DFT results

At the r²SCAN level, Cr substituting for Si in Si2CN4 (space group Pc) (1 in 8) shows a net spin moment of the cell of 2.001 μB. At the r²SCAN level, Bi<sub>S</sub> in hexagonal KLiS (space group P6<sub>3</sub>/mmc, No. 194) (substituted fraction x = 1/8) shows a net spin moment of the cell of 1 μB and a largest spin moment on one atom of 0.334 μB. According to PBEsol+SOC, Ta<sub>Se</sub> (site 1 of 2) in gamma-GaSe (space group R3m, No. 160) (7.14% Ta-doped) has a net spin moment of the cell of 0.986 μB, a largest spin moment on one atom of 0.631 μB and a largest orbital moment on one atom, in size of 0.617 μB. At the HSE06 level, orthorhombic Sr<sub>2</sub>In<sub>4</sub>O<sub>7</sub>N (space group Pma2, No. 28) (intermediate pair) shows a net spin moment of the cell of 2 μB and a largest spin moment on one atom of 0.749 μB. According to LDA, a neutral Cs vacancy (4-fold site) in Cs4ZnAs2 (space group R-3m) (28-atom cell) (remark: doubtful) has a net spin moment of the cell of 0.001 μB and a largest spin moment on one atom of 0.000 μB. According to MS1, Lu<sub>Ti</sub> in anatase (TiO<sub>2</sub>) (substituted fraction x = 1/10) has a net spin moment of the cell of 1 μB and a largest spin moment on one atom of 0.133 μB. At the PBEsol level, neutral Zn<sub>Fe</sub> in tetragonal Fe<sub>2</sub>ZnAl (space group P4/mmm, No. 123) (32-atom supercell) (remark: doubtful) shows a net spin moment of the cell of 29.34 μB. According to r²SCAN, neutral Ti<sub>Cu</sub> in cubic TiRhCuSn (space group F-43m, No. 216) (32-atom supercell) (remark: doubtful: the moment doesn't fit the electron count, so bands are partly filled on this k-mesh) has a net spin moment of the cell of 2.844 μB and a largest spin moment on one atom of 1.370 μB. At the r²SCAN+rVV10 level, tantalum-site vanadium in trirutile-type NiTa<sub>2</sub>O<sub>6</sub> (substituted fraction x = 1/8) shows a net spin moment of the cell of 8 μB and a largest spin moment on one atom of 1.682 μB. According to AM05, a Sr-for-K substitution (next to 3 Bi and 6 K) in BiK2Rb (space group #187) (site fraction 1/12) (remark: doubtful) has a net spin moment of the cell of 0.000 μB and a largest spin moment on one atom of 0.000 μB. According to r²SCAN+rVV10, Ni substituting for Ge in thortveitite-type Sc2Ge2O7 (space group C2/m) (1 in 8) has a net spin moment of the cell of 4 μB and a largest spin moment on one atom of 2.081 μB. According to PBEsol, Sn<sub>Bi</sub> in rhombohedral Cs<sub>2</sub>Rb<sub>2</sub>HgBi<sub>2</sub> (space group R-3m, No. 166) (substituted fraction x = 1/8) has a net spin moment of the cell of 1 μB and a largest spin moment on one atom of 0.185 μB.